Computed values

We ran r2SCAN+rVV10 on the reaction [C5H6O2]H* + TiCl4 → [C5H6O2]TiCl3* + HCl at a full inhibitor layer of acetylacetone (enol) (bound by Hacac → C5H7O2* + ½ H2; 2.5 per nm²) on clean Ru(0001) surface (cell footprint 1.57 nm²) (remark: not checked against measurements) and found that its reaction energy from the separated reactants to the separated products is 0.08 eV.
We ran RPBE//rev-vdW-DF2 on the step in which adsorbed SiH4 and adsorbed Cl react to give adsorbed SiH3 and adsorbed HCl on Mo(110) (remark: not checked against measurements) and found that its ΔrE for separately adsorbed species is 1.91 eV.